Computed values

V_Ga + 2 H near the Al2SiO5/GaN(0001) interface, interface 1 (Al2SiO5 on Ga-polar GaN(0001)), 3.5 Å into the GaN
functional: r2SCAN
remark: one site in one model; includes a wider rearrangement of the stack; a broken-symmetry spin state; not checked against measurements
binding energy of 2 H relative to free atoms (positive = bound), in charge state +1 before and after: 8.25 eV

O vacancy decorated with 2 H atoms in the interfacial region of orthorhombic Hf0.5Zr0.5O2(100) on amorphous SiO2, 5.7 Å into the a-SiO2 from interface 1
functional: HISS
remark: one site in one model; includes a wider rearrangement of the stack; not checked against measurements
binding energy of 2 H relative to free atoms (positive = bound), in charge state +2 before and after: 6.69 eV
binding energy of 2 H relative to free atoms (positive = bound), in charge state +1 before and after: 4.19 eV
binding energy (positive if bound) relative to 2 free H atoms (Fermi level at mid-gap of orthorhombic Hf0.5Zr0.5O2): 6.69 eV

an N vacancy with added 2 H near the interface of SiO2 on the polar faces of GaN, 1.3 Å into the GaN from interface 1, the Ga face, (0001), of GaN against SiO2
functional: r2SCAN
remark: one site in one model; the defect moves or rebonds away from this site; includes a wider rearrangement of the stack; an unsure charge correction; the passivant doesn't stay bonded at the defect; its depth differs with its charge; not checked against measurements
binding energy of 2 H relative to free atoms (positive = bound), in charge state +3 before and after: 3.79 eV
binding energy of 2 H relative to free atoms (positive = bound), in charge state +2 before and after: 4.86 eV
binding energy vs. 2 free H atoms (bound if > 0), Fermi energy at the valence-band maximum of GaN: 5.51 eV

missing oxygen atom with 2 added hydrogen atoms near the Al0.25Ga0.75N(0001)/Al2O3 interface, depth 0.8 Å in a-Al2O3 from interface 1 with the Ga face (0001) of Al0.25Ga0.75N
functional: HSE06
remark: one site in one model; a nearby site is lower; a lower state of another sort isn't counted; a lower structure may be missing; not checked against measurements
binding energy of 2 H relative to free atoms (positive = bound), in charge state +2 before and after: 4.74 eV
E_b relative to 2 isolated H atoms (E_b > 0 if bound), E_F at midgap of Al0.25Ga0.75N: 4.74 eV

defect complex V_O + 2 H near the heterointerface of an amorphous La2O3 film on amorphous SiO2, 0.5 Å into the a-La2O3 from interface 1
functional: HISS
remark: one site in one model; a nearby site is lower; a lower state of another sort isn't counted; includes a wider rearrangement of the stack; a lower structure may be missing; the passivant doesn't stay bonded at the defect; an unsure charge correction; not checked against measurements
energy required to remove 2 H as free atoms, with E_F at the VBM of amorphous La2O3: 12.01 eV
E_bind(2 H) referenced to free atoms, positive for binding, at E_F = midgap of a-La2O3: 6.66 eV

an O vacancy with added 2 H near the interface of amorphous Al2O3 on ZnO(11-20), 0.5 Å into the ZnO from interface 1
functional: HISS
remark: one site in one model; the passivant doesn't stay bonded at the defect; a nearby site is lower; a lower state of another sort isn't counted; not checked against measurements
binding energy vs. 2 free H atoms (bound if > 0), Fermi energy at the valence-band maximum of ZnO: 10.24 eV
E_b relative to 2 isolated H atoms (E_b > 0 if bound), E_F at midgap of ZnO: 6.80 eV

defect complex V_O + 2 H near the heterointerface of an amorphous ZrO2 film on amorphous Al2O3, 0.1 Å into the a-Al2O3 from interface 1
functional: HSE06
remark: one site in one model; the defect moves or rebonds away from this site; not checked against measurements
binding energy of 2 H relative to free atoms (positive = bound), in charge state +1 before and after: 3.39 eV

a Si vacancy with added 2 H near the interface of HfSiO4 on Si(001), 3.1 Å into the Si from interface 1, the upper (001) face of Si against HfSiO4
functional: HSE06
remark: one site in one model; includes a wider rearrangement of the stack; the defect moves or rebonds away from this site; not checked against measurements
binding energy of 2 H relative to free atoms (positive = bound), in charge state 0 before and after: 5.03 eV
binding energy of 2 H relative to free atoms (positive = bound), in charge state -1 before and after: 5.02 eV
dissociation energy into 2 free H atoms, Fermi level at the VBM of Si: 5.03 eV
binding energy of 2 H atoms with respect to free atoms, positive for bound, Fermi level at the middle of the Si band gap: 5.03 eV
binding energy relative to 2 free H atoms (positive if bound), Fermi level at the CBM of Si: 5.03 eV

defect complex V_O + 2 H near the heterointerface of an amorphous HfO2 film on amorphous Al2O3, 0.1 Å into the a-Al2O3 from interface 1
functional: HSE06
remark: one site in one model; a nearby site is lower; a lower state of another sort isn't counted; not checked against measurements
binding energy of 2 H relative to free atoms (positive = bound), in charge state +1 before and after: 4.35 eV

an N vacancy with added 2 H near the interface of Al2O3 on GaN(0001), 6.2 Å into the GaN from interface 2, the N face, (000-1), of GaN against Al2O3
functional: HISS
remark: one site in one model; not checked against measurements
binding energy of 2 H relative to free atoms (positive = bound), in charge state +2 before and after: 3.88 eV
binding energy of 2 H relative to free atoms (positive = bound), in charge state +1 before and after: 4.39 eV
binding energy of 2 H relative to free atoms (positive = bound), in charge state 0 before and after: 4.03 eV
binding energy of 2 H relative to free atoms (positive = bound), in charge state -1 before and after: 4.09 eV
E_b relative to 2 isolated H atoms (E_b > 0 if bound), E_F at midgap of GaN: 4.39 eV
energy released on binding 2 free H atoms, E_F = E_CBM of GaN: 4.09 eV